Calculated properties

- α-Ga$_{2}$O$_{3}$ (R-3c) with a 3.12% Nb fraction on the Ga sublattice (1.3×10²¹ cm⁻³), periodically doped with neutral impurities, r2SCAN cell parameters from before doping, excluding SOC: r2SCAN meta-GGA (remark: not checked against measurements; dopant states pin the Fermi level, so the carrier count is an estimate) total magnetization per dopant atom 1.93 Bohr magnetons, site-projected magnetic moment of Nb 1.45 Bohr magnetons, spin magnetic moment on the atoms coordinating Nb 0.06 Bohr magnetons
- SiO$_{2}$ on polar-face GaN, O atom (bonded to 1 Si at 1.60 Å and 1 Ga at 1.80 Å with an angle of 119°; 5.8 Å from the defect's centre; 1.1 Å into the amorphous SiO2 from the interface at the Ga face (0001) of GaN) at an O vacancy with added H (charge +1; 0.9 Å into the amorphous SiO2 from the interface at the Ga face (0001) of GaN) in a stack: HSE06 ΔSCF (remark: atoms' shifts narrowly missed their lab check; one small model of the interface) defect-induced shift in the O 1s binding energy of the same atom 0.30 eV
- interstitial O near the interface of Al2O3 on GaN(0001), 3.2 Å into the GaN from interface 1, the Ga face, (0001), of GaN against Al2O3, bonded to 4 Ga at charge +2, bonded to 2 Ga + 1 N at charge 0: r2SCAN meta-GGA (remark: one site in one model; a metastable level in HSE06; includes a wider rearrangement of the stack; the defect moves or rebonds away from this site; the same calculation in HSE06 missed its lab check) ε(+2/+1) − E$_{VBM}$, GaN 0.79 eV, ε(+1/0) − E$_{VBM}$, GaN 0.59 eV
- WO(C$_{2}$H$_{4}$)Cl$_{3}$* dissociation into WOCl$_{3}$* and C$_{2}$H$_{4}$* on W(110): optB88-vdW//rev-vdW-DF2 (remark: the same calculation in rev-vdW-DF2 missed its lab check; only an estimate, as no saddle converged) activation energy from the adsorbed reactant 0.89 eV
- amorphous Ga-Zn-O with Ga:Zn = 1:1, Zn atom (bonded to 4 O at 1.91 to 2.00 Å), defect-free, melt-quenched sample 3: r2SCAN meta-GGA (remark: such values missed their lab check; a learned potential made the glass) ⁶⁷Zn quadrupolar coupling constant C_Q -12.4 MHz, EFG asymmetry parameter η 0.58
- anatase TiO$_{2}$ (I4$_{1}$/amd), Ti-site Zn (Zn$_{Ti}$), μ$_{tot}$(q = +2) = 2 μB, μ$_{tot}$(q = +1) = 1 μB: r2SCAN meta-GGA (remark: the same atoms are lower as another defect; one charge would lose its carrier to a band; from an extrapolated curve; such values missed their lab check) E$_{rel}$ (q = +2, from the q = +1 geometry) 0.48 eV, S (q = +2, from the q = +1 geometry) 10
- Si$_{3}$Ge (P-4m2) containing 1.5×10²¹ Pb atoms/cm³ in place of 12.5% of the Ge atoms, ordered alloy supercell, periodic charge-neutral doping, pristine r2SCAN lattice constants, SOC not included: TASK on r²SCAN geometries (remark: not checked against measurements) impurity potential seen by electrons 0.20 eV from E$_{C}$ at a crystal momentum transfer of 1.14 Å⁻¹ (rms matrix element × V$_{cell}$) 59 eV Å³
- Ga,P co-doped antipolar orthorhombic Pbca Hf$_{0.5}$Zr$_{0.5}$O$_{2}$ with 6.25% Ga and 6.25% P on the cation sites, zero pressure, one Hf$_{14}$Zr$_{14}$Ga$_{2}$P$_{2}$O$_{64}$ SQS: DFT (PBEsol) (remark: not checked against measurements) pseudocubic lattice parameter, shortest axis 5.022 Å, second-longest pseudocubic lattice parameter 5.075 Å, max(a$_{pc}$, b$_{pc}$, c$_{pc}$) 5.174 Å
- diffusion of the pair of substitutional Cu and a vacancy on Si sites along the (112)[1-10] symmetric tilt grain boundary in C11b MoSi2: RPBE (remark: not checked against measurements) barrier height for diffusive migration along [1-10] 1.40 eV, barrier height for diffusive migration along [11-1] 1.89 eV, lowest-direction migration energy relative to bulk 0.91 eV, migration barrier in the easiest direction minus the bulk's, plus the segregation energy -0.98 eV
- pristine tantalum (110) substrate, Ta atom (in Cl4Ta; bonded to 4 Cl, and to Ta of the surface) of the adsorbed product of the step TaCl5 → TaCl4* + Cl*, adsorbed at a surface density of 0.81 × 10¹⁴ per cm²: r²SCAN+rVV10 (remark: the product may have lower forms) shortest Ta-Cl bond distance 2.44 Å, distance from Ta to its farthest bonded Cl neighbor 2.52 Å, length of the Ta–Ta bond to the surface 2.45 Å, height h above the top non-H atom of the adsorbate-free slab 2.1 Å
- amorphous InGaZnO4 of low density (5.24 g/cm³), O atom (neighbours Ga at 1.84 Å (which has 4 O), Zn at 2.05 Å (5 O), In at 2.07 Å (3 O); 3.35 Å from the defect) at an O vacancy with one H 2.5 Å away (charge 0; as H on metal; the missing O was bonded to 1 In, 1 Ga and 1 Zn; the metals nearest to the vacant site are In at 2.0 Å, Zn at 2.2 Å, In at 2.6 Å, Ga at 3.1 Å and Zn at 3.1 Å): LAK on r²SCAN geometries (remark: a learned potential made the glass; this form is never the stable one in HSE06) s contribution to the local spin moment in the PAW sphere 0.005 electrons, p-electron spin moment of the atom within its PAW sphere 0.049 electrons
- the reaction CHC(CF3)(O)O* → CHC(CF3)O* + O* on Ir(100): optB88-vdW//rev-vdW-DF2 (remark: the same calculation in rev-vdW-DF2 missed its lab check; the barrier may be too low, as DFT didn't follow the whole path) activation energy from the adsorbed reactant 0.12 eV
- transition state of the gas-phase protolysis Ni(dmap)2 + N2H4 → Ni(NH2NH)(dmap) + Hdmap, singlet path; Hdmap: 1-dimethylamino-2-propanol, dmap: 1-dimethylamino-2-propoxide: ωB97X-D3(BJ) (remark: spin-contaminated) magnitude of ν$_{imag}$ 729 cm⁻¹, total Hirshfeld charge of the reactant 1 fragment 0.04 e
- InAlP$_{2}$ (P-4m2) with 3.12% Te substitution for P (6.8×10²⁰ cm⁻³), ordered alloy supercell, periodic charge-neutral doping, pristine r2SCAN lattice constants, SOC not included: HSE06 on r²SCAN geometries (remark: not checked against measurements) change in energy on doping of the lowest level arising from the conduction band edge splitting -0.228 eV, unfolding weight of the lowest-energy CBM sublevel 44 %, shift of the second-lowest split CBM level upon doping 0.017 eV, spectral weight of the first excited sublevel of the split conduction band minimum (CBM) 50 %
- a-InGaZnO (In:Ga:Zn = 4:1:1), O atom (neighbours Zn at 2.05 Å (which has 4 O), In at 2.15 Å (5 O), In at 2.16 Å (6 O), In at 2.41 Å (6 O); 2.56 Å from the defect) at an O vacancy (charge +2; the missing O was bonded to 3 In and 2 Zn; nearest metals In at 2.3 Å, Zn at 2.5 Å, In at 2.5 Å, Zn at 2.5 Å and In at 2.6 Å): r²SCAN ΔSCF (remark: not checked against measurements; a learned potential made the glass; includes a lasting rearrangement of the glass; without the cell's charged background, about 0.2 eV higher per unit of positive charge) XPS chemical shift ΔE$_{b}$ of the O 1s level relative to its mean in the defect-free film 0.07 eV
- (NH$_{2}$ + H)/AlN(10-10) (one Al-NH$_{2}$ bond per top Al, one N-H bond per top N), Ti atom (in Cl3Ti; bonded to 3 Cl, and to 2 N of the surface) of the adsorbed product of the step N-H* + TiCl4 → N-TiCl3* + HCl, adsorbed at a surface density of 1.08 × 10¹⁴ per cm²: r²SCAN ΔSCF on r²SCAN+rVV10 geometries (remark: its lab check passed, but had no case like this; its calibration, in a metal, may not carry over; the product may have lower forms; less sure for a transition metal in a compound) BE(Ti 2p3/2) relative to E$_{vac}$ of the surface prior to adsorption (single-line experimental calibration) 459.77 eV
- aqueous [AsO2(H3SiO4)2]⁻, tetrahedral, singlet, ligand bound by 2 O, protonated at O ×6; ligand, in any protonation state: silicate: B3LYP-D4/C-PCM with no outer waters length of the O–H bond to the most positive H atom 0.970 Å, ZPE correction 270.3 kJ/mol, CN(As) 4
- cassiterite (SnO$_{2}$), Sn-site Nb next to Sn-site In (Nb$_{Sn}$–In$_{Sn}$), charge +1, spin 1/2, about Cs symmetry, nucleus: Nb with 6 O at 1.90 to 2.05 Å, part of the defect, 5.02 Å from the atom with the most spin: HSE06 hybrid DFT (remark: not checked against measurements) ⁹³Nb quadrupolar coupling constant (C$_{Q}$) 36.2 MHz, EFG asymmetry parameter η 0.43
- InP, P-on-In antisite next to In-site Mg (P$_{In}$–Mg$_{In}$), defect charge 0, C1 point symmetry: r2SCAN meta-GGA (remark: further local modes may be missing) average P–P bond length over 3 bonds to the defect P in a 64-site supercell with one k-point 2.329 Å, average Mg–P bond length (3 bonds of the defect Mg, 64-site supercell, single k-point) 2.521 Å, net integrated spin magnetization 1 Bohr magnetons
- amorphous SiO2 with 4.1 OH per nm², C atom (in a molecule with no bond to the surface; bonded to 3 H and C; one of 3 alike) of intact adsorbed tBuOH, coverage 0.69 per nm²: r²SCAN on r²SCAN+rVV10 geometries (remark: one small patch, and a learned potential made the glass; the surface is metastable, as it has a lower form) Bader charge on C in the ground state 0.08 e, Bader charge on C in the core-hole state, including the charge of the hole -1.08 e, ΔN$_{Bader}$ of the adsorbate (core-hole state minus ground state, overestimates charge transfer) 0.05, difference between the highest and lowest initial-state C 1s shifts of like atoms 0.07 eV
- Cu (Fm-3m), Si adatom on the (111) surface, unreconstructed vicinal (557) surface with A-type steps (close-packed, square microfacet), terrace width 12.4 Å, one Si per 7.6 Å of step length, Si in the hcp hollow site at the terrace center, bound to 3 terrace Cu atoms: r²SCAN+rVV10 on rescaled PBEsol geometries (remark: not checked against measurements) ΔE vs. lowest-energy terrace site 0.03 eV
- a-InGaZnO (In:Ga:Zn = 1:3:6), hydroxyl's H at interstitial H (charge +1): r2SCAN meta-GGA (remark: such values missed their lab check, which had only other elements; a learned potential made the glass; some sites aren't minima in HSE06; some sites include a lasting rearrangement of the glass) mean magnitude of the ²H quadrupolar coupling constant C_Q over 31 sites 0.227 MHz, minimum magnitude of the ²H quadrupolar coupling constant C_Q over 31 sites 0.138 MHz, max. absolute ²H QCC (C_Q, 31 sites) 0.306 MHz, ²H C_Q magnitude std. dev. (1σ, 31 sites) 0.051 MHz, ²H nuclear quadrupole coupling constant C_Q for H on O coordinated to 1 Ga and 1 Zn (mean absolute value, 7 sites) 0.231 MHz, ²H nuclear quadrupole coupling constant C_Q for H on O coordinated to 1 Ga and 2 Zn (mean absolute value, 3 sites) 0.250 MHz
- zinc blende AlN co-doped with 4.17% Li and 8.33% Hf on the cation sites, zero pressure, one Al$_{42}$Hf$_{4}$Li$_{2}$N$_{48}$ SQS: DFT (PBEsol) (remark: not checked against measurements) a 4.432 Å
- reaction Ru(C6H6)(chd)* + O* → Ru(cyclo[CH2CHCHCHCHCH])(C6H6)* + OH* on Ru(10-11), chd: 1,3-cyclohexadiene: r²SCAN+rVV10//rev-vdW-DF2 (remark: the same calculation in rev-vdW-DF2 missed its lab check) ΔE‡ from the separately adsorbed reactants 2.33 eV
- Si3H8 adsorbed on Si-terminated IrSi(011) (axes b < a < c) precovered with 2.5 CH2CHCH2 per nm², supercell area of 1.57 nm²: rev-vdW-DF2 (remark: this method missed its lab check on clean surfaces; it may split as it lands) chemisorption or physisorption energy (negative if bound) -0.44 eV
- F-terminated bixbyite Y$_{2}$O$_{3}$(111) (3.1 F nm⁻²), reaction Y(HCOO)3* → Y vacancy + Y(HCOO)3(g) at a top Y atom (originally bonded to 3 O and 3 F), 1.94 nm² supercell: ωB97M-V//r²SCAN+rVV10 (remark: not checked against measurements; a state may be metastable) desorption energy (E$_{des}$) of the etch product 7.95 eV
- (0001)-oriented wurtzite-type Ga$_{0.67}$Sc$_{0.33}$N between Hf(0001) electrodes at zero bias, 8 cation layers, zigzag-chain ordered alloy, hcp Hf lattice-matched to the film, monodomain, layer 1 at the interface at the tail of P: r²SCAN+rVV10 (remark: not checked against measurements; an interface reacted) PDOS of cation plane 1 at the Fermi level 0.31 per eV per cation, PDOS of cation plane 2 at the Fermi level 0.041 per eV per cation, PDOS of cation plane 3 at the Fermi level 0.0043 per eV per cation, PDOS of cation plane 4 at the Fermi level 0.00075 per eV per cation, PDOS of cation plane 5 at the Fermi level 0.00074 per eV per cation, PDOS of cation plane 6 at the Fermi level 0.0054 per eV per cation
- bixbyite Sc$_{2}$O$_{3}$, H in an interstitial position next to the O vacancy (H$_{i}$–V$_{O}$), charge -1, C1 symmetry, local vibrational mode: the highest of 3: r2SCAN meta-GGA fractional contribution of the defect's hydrogen atom to the kinetic energy of the mode 0.99, tilt of the defect H atom's oscillation direction away from ⟨110⟩ 5 degrees
- (0001) LaF$_{3}$, ligand transfer F* + SiFCl3 → Cl* + SiF2Cl2, which hands Cl to a top La atom (originally bonded to 9 F), 1.33 nm² supercell: transition-state theory on rev-vdW-DF2//r²SCAN+rVV10 (remark: r2SCAN+rVV10 missed its lab check on barriers; a lower path may exist; other bonds change too) log10(rate/s⁻¹) per free site, from the gas at 1 Torr and 150 °C 1.2, log10(rate/s⁻¹) per free site, from the gas at 1 Torr and 250 °C 1.1, log10(rate/s⁻¹) per free site, from the gas at 1 Torr and 350 °C 1.0, log10 of the rate constant (s⁻¹) from the adsorbed state at 150 °C 8.0, log10 of the rate constant (s⁻¹) from the adsorbed state at 250 °C 8.9, log10 of the rate constant (s⁻¹) from the adsorbed state at 350 °C 9.5
- H-containing amorphous SiOCN (11 at.% H, simulated as Si$_{40}$O$_{40}$N$_{18}$C$_{10}$H$_{14}$), reaction Si-O + HBr → Si-Br + H-O of one molecule with one Si-O bond, bond with the minimum transition-state energy among those sampled: r²SCAN+rVV10 (remark: barely checked against measurements; the glass is a bond-switching model; probably about 0.2 eV too low, to judge by coupled cluster on molecules) reaction barrier measured from the molecule's most stable state beside the bond 0.89 eV
- θ-Al$_{2}$O$_{3}$ (C2/m), Al-site Mg next to Al-site Hf (Mg$_{Al}$–Hf$_{Al}$), charge +1, spin 1/2, on the Al site with 6 O at a mean 1.93 Å and the Al site with 6 O at a mean 1.93 Å, about C1 symmetry, nucleus: O with 2 Al at 1.73 Å and 1 Mg at 1.97 Å, 2.9 Å from the atom with the most spin: HSE06 hybrid DFT (remark: HSE06, which gave the structure, may spread the hole too far) smallest-magnitude principal value of the ¹⁷O hyperfine tensor 0.92 MHz, principal component of A(¹⁷O) with the second-largest magnitude 1.00 MHz, oxygen-17 hyperfine interaction tensor eigenvalue farthest from zero -12.0 MHz, core-polarization contribution to the ¹⁷O isotropic hyperfine coupling constant 3.36 MHz
- single-electron reduction of the [WOCl$_{2}$(OH)$_{2}$(H$_{2}$O)]⁻ anion to the [WCl$_{2}$(OH)$_{4}$]²⁻ dianion in aqueous solution: ωB97M-V/SMD//B3LYP-D4 with 12 explicit outer waters (remark: the method's mean absolute error on like measurements is 0.19 V) standard half-cell reduction potential versus SHE -0.77 V